Calculations on a sheet of YbGePI (R3m) (2 layers) with rev-vdW-DF2 (remark: doubtful) yield a work function of 5.71 eV. With r2SCAN meta-GGA, we obtain for an antimony atom occupying a germanium lattice site (SbGe) in monoclinic Cd2Zn2SiGeS8 (C2/m, No. 12) (substitution level 1/4) (remark: doubtful: the moment doesn't fit the electron count, so bands are partly filled on this k-mesh) a net spin moment of the cell of 0.750 μB and a largest spin moment on one atom of 0.099 μB. Calculations on the (11-20) surface of Pb2SSe (R-3m) (8.5 Å film) with LAK yield an ionization energy of 4.82 eV. With vdW-DF-cx, we obtain for the (100) surface of CaGa (Cmcm) (7.9 Å film) a density of states within about 0.2 eV of the Fermi level of 0.566 states/eV per atom. With BLYP, we obtain for tetragonal Fe4Co(1 1 0) surface (I4/m, No. 87) (9.0 Å slab) a magnetic moment of 2.51 μB per atom. With DFT (PBE), we obtain for rutile-type iridium oxide(1 0 0) surface (4.5 Å slab) a work function of 5.99 eV. With DFT (PBE), we obtain for fluorite-type LaH2 (Fm-3m) a density of states within about 0.2 eV of the Fermi level of 0.319 states/eV per atom and a mean Fermi velocity of 5.065 10⁵ m/s. With DFT (PBE), we obtain for a neutral vacancy on the antimony sublattice (VSb) in rosiaite-type lead metaantimonate (27-atom simulation cell, with respect to the elemental phases) (remark: doubtful) a formation energy of 11.72 eV. Calculations on a tellurium atom occupying an iodine lattice site (TeI) in a sheet of hafnium nitride iodide (HfNI) (substitution level 1/8) with SevenNet-l3i5 (machine-learned potential) yield a substitution energy of 1.10 eV. Calculations on a titanium atom occupying a scandium lattice site (TiSc) (site 2 of 2) in tetragonal YSc2In2N5 (I4mm, No. 107) (dopant: Ti, 25%) with r2SCAN meta-GGA (remark: doubtful: the moment doesn't fit the electron count, so bands are partly filled on this k-mesh) yield a net spin moment of the cell of 0.621 μB and a largest spin moment on one atom of 0.469 μB. Calculations on the (100) surface of GeZrO4 (Cmmm) (6.6 Å film) with DFT (PBE) yield an electron affinity of 6.23 eV. With DFT (PBEsol), we obtain for Cd3ZnTe4 (Cm) a theoretical smallest direct gap of 0.743 eV.